DFT results

Q: What does GGA-PBEsol give for IrAsTe (P2_13, no. 198)?
A: The calculated smallest direct gap is 1.317 eV.

Q: What does mBEEF give for Sc2Co3Al (R-3m, no. 166)?
A: The density of states within about 0.4 eV of the Fermi level is 1.080 states/eV per atom.

Task: estimate the r2SCAN+D3(BJ)-ATM result for a (010) slab of Sc2BiSbO8 (Cmmm, no. 65) (t_film = 6.9 Å).
Answer: surface energy 0.80 J/m2

Q: What does GGA-PBEsol give for a (110) slab of Heusler TiCo2Sn (t_film = 6.4 Å)?
A: The density of states within about 0.2 eV of the Fermi level is 0.693 states/eV per atom, the spin polarisation near the Fermi level is -0.66 % and the largest spin moment on one atom is 0.156 μB.

Task: estimate the vdW-DF-cx result for Sn3Si4 (C2/m).
Answer: density of states within about 0.4 eV of the Fermi level 0.056 states/eV per atom

Q: What does HSE give for a (10-11) slab of Mo6Ni7 (R-3m, no. 166) (t_film = 4.0 Å)?
A: The work function is 4.33 eV.

Task: estimate the MACE-MPA-0 (machine-learned potential) result for the (010) surface of Co2Pt6Ni (Fmmm) (16.8 Å film).
Answer: surface energy 1.68 J/m2

Task: estimate the r²SCAN result for a lead atom occupying a magnesium lattice site (PbMg) in MgZnGaAl2 (I4mm, no. 107) (sublattice concentration 1/5).
Answer: lattice constant a 4.028 Å, lattice constant c 11.31 Å, mean distance from the doped site to its 16 nearest neighbours 3.305 Å and change in volume per atom 2.062 %

Q: What does HSE give for a mercury atom occupying a zinc lattice site (HgZn) in KZnP (P-6m2, no. 187) (12.5% Hg doping)?
A: The calculated widest gap near the Fermi level is 1.262 eV and the calculated gap between filled and empty levels is 1.262 eV.

Task: estimate the r²SCAN result for a neutral Mg-on-In antisite (site 4 of 4) in SrMg2In9 (P4/mmm) (24-atom cell).
Answer: mean outward shift of the defect site's first shell of neighbours -0.050 Å and largest shift of a host atom 0.519 Å

Task: estimate the rev-vdW-DF2 result for a two-dimensional structure of GeI2 (germanium diiodide) (P-3m1, no. 164) (1L).
Answer: electron affinity 3.92 eV

Q: What does GGA-PBEsol give for Co2Ag (P-3m1, no. 164)?
A: The net magnetic moment is 1.09 μB/atom.

Task: estimate the PET-OMAD-S (machine-learned potential) result for Y4PtIn3 (P4/mmm, no. 123).
Answer: formation energy -0.71 eV/atom

Q: What does GGA-PBEsol give for SnAsTe3 (P-1, no. 2)?
A: The density of states within about 0.4 eV of the Fermi level is 0.366 states/eV per atom.

Q: What does HSE give for a neutral silicon monovacancy (VSi) in LuCu2Si2 (I4/mmm, no. 139) (calculated in a cell of 25 atoms)?
A: The density of states within about 0.4 eV of the Fermi level is 0.228 states/eV per atom.

Task: estimate the HSE12s result for a (10-10) slab of Ba2NiF6 (P-3m1, no. 164) (t_film = 9.9 Å).
Answer: net magnetic moment 0.22 μB/atom